{"compound": "C₂H₆Cl₅SeTa", "space_group": "Cmc2₁, orthorhombic", "method": "rVV10", "formation energy [eV atom⁻¹]": -0.7}
{"compound": "CdPb₃Sn₂Te₆", "space_group": "C2/m, monoclinic", "method": "DFT (PBEsol)", "formation energy [eV atom⁻¹]": -0.3}
{"compound": "Ba₃HfP₆Zr₂", "space_group": "C2/m, monoclinic", "method": "DFT (r2SCAN)", "formation energy [eV atom⁻¹]": -1.3}
{"compound": "BaSb3", "space_group": "P21/c", "method": "revTPSS", "formation energy [eV atom⁻¹]": -0.5}
{"compound": "CN₂Nb₃W", "space_group": "Imm2, orthorhombic", "method": "DFT (r2SCAN)", "formation energy [eV atom⁻¹]": -0.8}
{"compound": "Hf₃PtS₄Te₄", "space_group": "P2/m, monoclinic", "method": "rev-vdW-DF2", "formation energy [eV atom⁻¹]": -0.9}
{"compound": "HgKSbSr", "space_group": "P-43m, cubic", "method": "PBEsol+D3", "remark": "doubtful: it includes the strain energy of another functional's geometry", "formation energy [eV atom⁻¹]": -0.6}
{"compound": "Al₂AsB₂InSb₄", "space_group": "Imm2, orthorhombic", "method": "MACE-MPA-0 (machine-learned potential)", "formation energy [eV atom⁻¹]": 0.1}
{"compound": "AuMgSb", "space_group": "P6₃mc, hexagonal", "method": "MACE-MPA-0 (machine-learned potential)", "formation energy [eV atom⁻¹]": -0.3}
{"compound": "AlGaMg₄Pd₂", "space_group": "P-6, hexagonal", "method": "TPSS", "remark": "doubtful: it includes the strain energy of another functional's geometry", "formation energy [eV atom⁻¹]": -0.5}
{"compound": "B₂InN₂Sb", "space_group": "P3m1, trigonal", "method": "DFT (r2SCAN)", "remark": "doubtful: it includes the strain energy of another functional's geometry", "formation energy [eV atom⁻¹]": 0.4}
{"compound": "LaSiNbO6", "space_group": "P-31c", "method": "DFT (r2SCAN)", "formation energy [eV atom⁻¹]": -3.2}
{"compound": "As₇InO₁₂", "space_group": "P1, triclinic", "method": "PBEsol+D3", "remark": "doubtful: it includes the strain energy of another functional's geometry", "formation energy [eV atom⁻¹]": -1.1}
{"compound": "As₃Pd₄SbSr₂", "space_group": "P-4m2, tetragonal", "method": "DFT (r2SCAN)", "formation energy [eV atom⁻¹]": -0.8}
{"compound": "AgAsC₂Mn₄", "space_group": "P-6m2, hexagonal", "method": "DFT (r2SCAN)", "formation energy [eV atom⁻¹]": 0.0}
{"compound": "As₃Ga₆InP₄", "space_group": "R3m, rhombohedral", "method": "vdW-DF", "remark": "doubtful: it includes the strain energy of another functional's geometry", "formation energy [eV atom⁻¹]": -0.3}
{"compound": "CsAsH4", "space_group": "C2", "method": "WC", "remark": "doubtful: it includes the strain energy of another functional's geometry", "formation energy [eV atom⁻¹]": 0.0}
{"compound": "HgO₆Si₂Zn", "space_group": "P3m1, trigonal", "method": "MACE-MPA-0 (machine-learned potential)", "formation energy [eV atom⁻¹]": -1.5}
{"compound": "NSc₆", "space_group": "P-31m, trigonal", "method": "hybrid DFT (HSE06)", "remark": "doubtful: it includes the strain energy of another functional's geometry", "formation energy [eV atom⁻¹]": -0.5}
{"compound": "Co₄FeIn₅", "space_group": "P4/mmm, tetragonal", "method": "PET-OMat-S (machine-learned potential)", "formation energy [eV atom⁻¹]": 0.2}
{"compound": "Ag₃BiTe₄", "space_group": "C2/m, monoclinic", "method": "hybrid DFT (HSE06)", "remark": "doubtful: it includes the strain energy of another functional's geometry", "formation energy [eV atom⁻¹]": -0.1}
{"compound": "Bi₂SeTe₂", "space_group": "R3m, rhombohedral", "method": "BEEF-vdW", "remark": "doubtful: it includes the strain energy of another functional's geometry", "formation energy [eV atom⁻¹]": -0.3, "experiment": "Bi2SeTe2 (R-3m): formation enthalpy -112 kJ/mol"}
{"compound": "OPbSnSr₂", "space_group": "P4/mmm, tetragonal", "method": "DFT (PBEsol)", "formation energy [eV atom⁻¹]": -1.2}
{"compound": "CGe₅Si₄", "space_group": "Imm2, orthorhombic", "method": "DFT (r2SCAN)", "formation energy [eV atom⁻¹]": 0.2}
{"compound": "Ca₂GeSnSr₄Te₈", "space_group": "C2/m, monoclinic", "method": "DFT (r2SCAN)", "formation energy [eV atom⁻¹]": -1.5}
{"compound": "In₄PdPt", "space_group": "P4/mmm, tetragonal", "method": "PET-OMat-S (machine-learned potential)", "formation energy [eV atom⁻¹]": -0.5}
{"compound": "Cd5Mg2Te7", "space_group": "R3m", "method": "MACE-MPA-0 (machine-learned potential)", "formation energy [eV atom⁻¹]": -0.6}
{"compound": "HfNbSbZr", "space_group": "I4/mmm, tetragonal", "method": "r²SCAN+D3(BJ)-ATM", "formation energy [eV atom⁻¹]": -0.4}
{"compound": "As₂BaHfO₈", "space_group": "P-3m1, trigonal", "method": "DFT (PBEsol)", "formation energy [eV atom⁻¹]": -2.3}
{"compound": "Ba₃Bi₂S₇", "space_group": "I4/mmm, tetragonal", "method": "mBEEF", "remark": "doubtful: it includes the strain energy of another functional's geometry", "formation energy [eV atom⁻¹]": -1.2}
{"compound": "Hg₃Mg₂Te₇Zn₂", "space_group": "R3m, rhombohedral", "method": "DFT (PBEsol)", "formation energy [eV atom⁻¹]": -0.4}
{"compound": "Ni₇W", "space_group": "Fm-3m, cubic", "method": "TM", "remark": "doubtful", "formation energy [eV atom⁻¹]": 0.0}